DFT results

formula, space group, case, functional, remark, result
amorphous In-Ga-Zn oxide (In:Ga:Zn = 5:1:3), -, "O atom (neighbours Zn at 1.91 Å (which has 4 O), Zn at 1.99 Å (5 O), In at 2.13 Å (5 O), Zn at 2.35 Å (5 O)), defect-free, quenched sample 2", LAK ΔSCF on r²SCAN geometries, not checked against measurements; a learned potential made the glass, core-level O 1s binding-energy shift (relative to its element's mean in the defect-free film) -0.21 eV
α-quartz SiO2, P3221, "Ge on Si's site next to interstitial F, charge -1, atom: O with 1 Si at 1.62 Å and 1 Ge at 1.79 Å, 1.8 Å from the defect", r²SCAN ΔSCF, such values missed their lab check, core-level O 1s binding-energy shift (relative to the perfect crystal) -1.92 eV; initial-state part of the O 1s shift (relative to the perfect crystal) -1.41 eV; final-state (screening) part of the O 1s shift (relative to the perfect crystal) -0.51 eV